Calculated properties

When Ge2ZrSnO6 (Amm2) is calculated with PBE, the mh* (harmonic average over directions) is 1.237 m_e.

We ran r²SCAN on Mg₄O₈SiSn (F-43m) (biaxial ε∥ = -1.5%, (001) plane) (remark: doubtful) and found that its mh* (harmonic average over directions) is 3.087 m_e.